Computed values

r²SCAN+rVV10//rev-vdW-DF2 run on an adlayer of atomic H on Al/Ir-terminated IrAl(110), 1.02 nm² cell (remark: not checked against measurements) finished: mean formation energy per adsorbate (1.0 per nm², against H2(g)) = -0.73 eV, mean formation energy per adsorbate (3.9 per nm², against H2(g)) = -0.82 eV, mean formation energy per adsorbate (5.9 per nm², against H2(g)) = -0.79 eV, mean formation energy per adsorbate (7.8 per nm², against H2(g)) = -0.77 eV, mean formation energy per adsorbate (11.7 per nm², against H2(g)) = -0.75 eV, mean formation energy per adsorbate (13.7 per nm², against H2(g)) = -0.73 eV
RPBE ΔSCF on r²SCAN+rVV10 geometries run on Al(111) (clean surface), O atom (bonded to C, and to Al of the surface) of intact adsorbed acetic acid, at a coverage of 0.91/nm² (remark: its lab check passed, but had no case like this) finished: core-level O 1s binding energy (from the Fermi level, calibrated to one measured line) = 531.06 eV
rev-vdW-DF2 run on C_Ru in RuAl(100) (Al-terminated, site depth 1.3 Å), C does not stay on-site when relaxed finished: height of C above the clean surface's top atoms = 0.72 Å, displacement of C from the lattice site = 1.98 Å, distance from C to the nearest Al = 2.02 Å, Bader charge of C = -2.62 e, largest displacement of a host atom = 0.24 Å
optB88-vdW//r²SCAN+rVV10 run on bare Ru(0001) slab, reaction [C4H7O2]* + HfCp(NMe2)3 → NMe2* + [C4H7O2]Hf(C5H5)(NMe2)2* (HfCp(NMe2)3 = (cyclopentadienyl)tris(dimethylamido)hafnium) at a full inhibitor layer of butanoic acid (bound by nPrCOOH → C4H7O2* + ½ H2; 6.3 per nm²), 1.57 nm² surface unit cell (remark: not checked against measurements; a surface atom is drawn up, over an unknown barrier; from a constrained structure, not a true saddle; its electronic state is in doubt) finished: transition-state energy (relative to the separated reactants) = 11.28 eV, activation barrier (from the adsorbed state) = 12.09 eV
B2GP-PLYP-D3(BJ)//ωB97X-D3(BJ) run on polar dissociation of an isolated C2F5 molecule to CF3⁺ and CF2⁻ by electron impact, parent molecule: pentafluoroethyl radical (remark: not checked against measurements) finished: thermochemical threshold energy at 0 K = 11.25 eV
r²SCAN + Boltzmann transport with a constant mean free path run on CaCu2Sn2 [C2/m], structure optimized with r2SCAN, axes chosen so that a > c > b (remark: this method missed its lab check) finished: ordinary weak-field Hall coefficient at 295 K (negative if electron-like) (averaged over directions) = 2.31 ×10⁻¹⁰ m³/C
transition-state theory on HSE06-D3(BJ)//r²SCAN+rVV10 run on amorphous SiO2 with 4.1 OH/nm², reaction O-H* + Ru(EtCp)2 → O-Ru(EtCp)* + EtCpH (Ru(EtCp)2 = bis(ethylcyclopentadienyl)ruthenium) at a full inhibitor layer of butyl(dimethylamino)dimethylsilane (bound by SiMe2(nBu)(NMe2) + H* → SiC6H15* + C2H7N; 2.1 per nm²), at a gas pressure of 10 Pa, in a 1.45 nm² simulation cell (remark: not checked against measurements; an unconfirmed saddle; one patch of a glass that a learned potential made; the slab has a lower form; with estimated vibrations) finished: Arrhenius activation energy of the reaction from the adsorbed state (250 °C) = 2.92 eV, log10 of the rate constant of the reaction from the adsorbed state in s⁻¹ (250 °C) = -17.0, log10 of the reverse rate constant in s⁻¹ (250 °C) = 8.0, log10 of the reaction probability per collision (250 °C) = -28.9
transition-state theory on optB88-vdW//r²SCAN+rVV10 run on bare Mo(110), bis(tert-butylimido)bis(dimethylamido)molybdenum adsorbed on a full inhibitor layer of ethanol (bound by EtOH → C2H5O* + ½ H2; 5.9 per nm²), 1.54 nm² cell, gas at 10 Pa (remark: not checked against measurements; with estimated vibrations) finished: log10 of the equilibrium fractional coverage by the intact molecule, ignoring reactions (250 °C) = -7.2
LAK on r²SCAN geometries run on amorphous InGaZnO4 (cooled at 270 K/ps), O atom (bonded to 2 In, 1 Ga and 1 Zn; 3.12 Å from the defect) at interstitial H (charge -1; as a hydroxyl; nearest metals Zn at 2.3 Å, In at 2.5 Å, In at 2.6 Å, In at 2.7 Å and In at 2.9 Å) (remark: such values missed their lab check; a learned potential made the glass; metals trap two of the electrons, and in HSE06 such forms are almost never as stable as charge +1) finished: quadrupole coupling C_Q of ¹⁷O = 2.16 MHz
binary-encounter-Bethe (BEB) theory on Hartree-Fock orbitals with an ωB97M-V threshold run on gaseous Ga(O2CH), name: (formato)gallium (remark: not checked against measurements) finished: total electron-impact ionization cross section at 70 eV = 7.22 Å², total electron-impact ionization cross section at 100 eV = 7.33 Å², total electron-impact ionization cross section at 200 eV = 6.30 Å², total electron-impact ionization cross section at 500 eV = 4.05 Å², total electron-impact ionization cross section at 1000 eV = 2.59 Å²
DFT-HSE06 run on Si (silicon), Si self-interstitial, charge -1, spin 1/2, about C2v symmetry, nucleus: Si with 4 Si at 2.34 to 2.35 Å, 3.98 Å from the atom with the most spin, mean of 4 alike (remark: probably depends on the cell's size; sensitive to the k-mesh; the isotropic part lacks core polarization) finished: isotropic ²⁹Si hyperfine coupling a = -38.4 MHz, axial ²⁹Si hyperfine coupling b (A∥ = a + 2b) = -0.47 MHz
optB88-vdW//rev-vdW-DF2 run on reaction Ru(cyclo[C(CHCH3)CHCHCHCH])* → Ru* + cyclo[C(CHCH3)CHCHCHCH]* on Ru/Si-terminated CsCl-type RuSi(110) (remark: this method puts whole depositions too far uphill) finished: reaction energy (each species adsorbed separately) = 1.38 eV
PW6B95-D3(BJ)//ωB97X-D3(BJ) run on formation of Mo(OHCH2O)(OH)I2 from MoO2I2 and CH3OH via gas-phase addition (remark: not checked against measurements) finished: reaction enthalpy at 298 K = 14.6 kJ/mol
B2GP-PLYP-D3(BJ)//ωB97X-D3(BJ) run on gaseous NI2⁺, triplet, cation of: nitrogen diiodide (remark: the singlet is spin-contaminated, so the true gap may differ much; a ground state's spin is unsure) finished: electronic energy of the singlet relative to the triplet = 0.04 eV
DFT-HSE06 run on tetragonal hafnium oxide, Cu interstitial (remark: this charge state isn't settled) finished: distance from the Cu atom to its nearest neighbour, O (charge +3) = 1.92 Å, distance from the Cu atom to its nearest neighbour, O (charge +2) = 1.94 Å, distance from the Cu atom to its nearest neighbour, O (charge +1) = 2.09 Å, distance from the Cu atom to its nearest neighbour, O (charge -1) = 2.02 Å, distance from the Cu atom to its nearest neighbour, O (charge -2) = 2.02 Å
r²SCAN+rVV10 on rescaled rev-vdW-DF2 geometries run on Al-terminated Al3Ti(110) slab with N substituted at one Al site 5.4 Å below the surface, N does not stay on-site when relaxed (remark: the same calculation in rev-vdW-DF2 missed its lab check on pure metals) finished: substitution energy (N taken from gaseous NH3 minus 3/2 H2, Al returned to solid Al) = 1.59 eV
PBEsol on HSE06 geometries run on cassiterite (tin dioxide), O-site vacancy, charge +1, spin 1/2, about C2v symmetry, nucleus: Sn with 6 O at 2.05 to 2.09 Å, 4.82 Å from the atom with the most spin, mean of 4 alike finished: net spin on the atom (in its Voronoi cell) = 0.004 electrons
one-shot HSE06 on r²SCAN+rVV10 orbitals and geometries run on freestanding anatase (I41/amd) TiO2 (001) slab with 6 cation layers, 2×2 slab, coverage of 8 H2O per 57 Å² on each face (remark: not checked against measurements; some molecules are loosely bound and turn easily; sensitive to the arrangement of H; the k-mesh can miss a band edge) finished: ionisation energy (mean of both faces) = 6.99 eV
CCSD(T)//ωB97X-D3(BJ) run on the gas-phase dissociative electron attachment e⁻ + Re(O)Me → ReMe + O⁻ (remark: not checked against measurements; some of this molecule's thresholds have a large triples correction; includes a large, rough spin-orbit shift) finished: thermochemical threshold energy at 0 K = 5.05 eV
DFT-HSE06 run on 4H-silicon carbide, C-site vacancy, lowest-energy configuration for each charge state (remark: it may have changed its form; not checked against measurements) finished: transition level above the valence band top at -2% biaxial strain in the (001) plane (+1/0) = 1.730 eV
scalar-relativistic LDA run on isolated neutral Mo–Cs atom pair, b = 0 trajectory on the lowest electronic state found, as a function of relative translational energy (remark: not checked against measurements) finished: distance of closest approach (at 1000 eV) = 0.712 Å, distance of closest approach (at 3000 eV) = 0.512 Å
HSE06 + Boltzmann transport with a constant mean free path run on BaAu2Sn2 [P4/nmm], cell and coordinates from the r²SCAN meta-GGA (remark: not checked against measurements) finished: transverse orbital magnetoresistance Δρ/ρ (averaged over three axes, with field times mean free path at 100 T nm) = 3.3 %, transverse orbital magnetoresistance Δρ/ρ (averaged over three axes, with field times mean free path at 1000 T nm) = 65 %, longitudinal orbital magnetoresistance Δρ/ρ (averaged over three axes, with field times mean free path at 100 T nm) = 1.6 %, longitudinal orbital magnetoresistance Δρ/ρ (averaged over three axes, with field times mean free path at 1000 T nm) = 20 %
r²SCAN+rVV10 run on bare Cu(110) following sulfur adsorption, 2.8 × 10¹⁴ cm⁻² S added, reaction H2S(g) → S(surface) + H2(g), surface unit cell of 0.72 nm² (remark: this method missed its lab check) finished: mean reaction energy (from zero up to this coverage) = -1.98 eV
r²SCAN on HSE06 geometries run on AlN (aluminum nitride), C substituting for Al, charge 0, spin 1/2, about Cs symmetry, nucleus: Al with 4 N at 1.87 to 1.94 Å, 2.76 Å from the atom with the most spin, mean of 2 alike (remark: the sign means little, as η is near 1) finished: quadrupole coupling eQVzz/h of ²⁷Al = -3.88 MHz
PBEsol on r²SCAN geometries run on extra Ru atom in amorphous SiO2 with one OH group per six Si, q = +3, midgap Fermi level, mean over the most stable site in each supercell (remark: not checked against measurements; the glass is a bond-switching model) finished: solution energy (against bulk Ru) = 9.62 eV, solution energy (against a free Ru atom) = 1.86 eV
ωB97M-V//ωB97X-D3(BJ) run on the gas-phase dissociative ionization e⁻ + Pt(CO) → Pt⁺ + CO + 2 e⁻ (remark: not checked against measurements; unsure, as CCSD(T) disagrees; includes a large, rough spin-orbit shift) finished: thermochemical threshold energy at 0 K = 11.19 eV
DD-PBE0 on HSE06 geometries run on MgO (magnesium oxide), P substituting for O, charge +2, spin 1/2, about C2 symmetry, nucleus: O with 6 Mg at 2.08 to 2.14 Å, 3.22 Å from the atom with the most spin, mean of 2 alike (remark: this charge is never the stable one) finished: isotropic ¹⁷O hyperfine coupling a = -6.41 MHz, axial ¹⁷O hyperfine coupling b (A∥ = a + 2b) = -3.20 MHz, quadrupole coupling eQVzz/h of ¹⁷O = 0.62 MHz, net spin on the atom (in its Voronoi cell) = 0.018 electrons
harmonic transition-state theory on rev-vdW-DF2 run on surface step CH2CCHC* + O* → CHCCHC* + OH* on the (111) face of iridium (remark: this method missed its lab check on barriers; a much lower path may exist) finished: log10 of the forward rate constant in s⁻¹ (200 °C, per site at unit coverages) = -1.8, log10 of the forward rate constant in s⁻¹ (300 °C, per site at unit coverages) = 0.9, log10 of the forward rate constant in s⁻¹ (400 °C, per site at unit coverages) = 2.7, log10 of the backward rate constant in s⁻¹ (300 °C, per site at unit coverages) = 4.2
optB88-vdW//PBE0-D3(BJ) run on gas-phase reaction SiBr3I → SiBr3 + I finished: reaction enthalpy at 298 K = 263.5 kJ/mol
r²SCAN+rVV10//rev-vdW-DF2 run on the reaction TiCl4* + SiH3* → TiCl3* + SiH3Cl* on Si-terminated C49-TiSi2(021) (axes a < c < b) (remark: this method puts whole depositions too far uphill; the surface itself rearranges) finished: reaction energy (each species adsorbed separately) = -0.11 eV
RPBE//r²SCAN+rVV10 run on Cl-covered W(110) (5.3 Cl atoms per nm² on the terrace), etch step *WO2Cl + *Cl → WO2Cl2(g) (the W is an adatom, and takes Cl from the terrace), surface unit cell of 1.13 nm² (remark: not checked against measurements) finished: reaction energy (to the separated products) = 2.11 eV, reaction energy (to the adsorbed products, before desorption) = 0.98 eV, desorption energy of the gaseous product = 1.13 eV, reaction energy (to the adsorbed product in its lowest form found) = -0.26 eV, desorption energy of the gaseous product (from its lowest adsorbed form found) = 2.37 eV
DFT-PBEsol run on SrTiO3 in its perovskite form, (001) film clamped to the lattice of CaRuO3, space group I4cm, pseudocubic axes a ≤ b, single domain at 0 K and fixed strain (remark: the same calculation in r2SCAN+rVV10 missed its lab check; the cell is polar, so this may be a frozen ferroelectric's response; r2SCAN+rVV10 missed a lab check of how strain shifts anatase's soft mode; omits the quantum motion that keeps real SrTiO3 non-polar) finished: polarization induced by 1 MV/cm (normal to the film, in the softer sense) = 5.34 μC/cm², energy density stored at 1 MV/cm (normal to the film, in the softer sense) = 2.86 J/cm³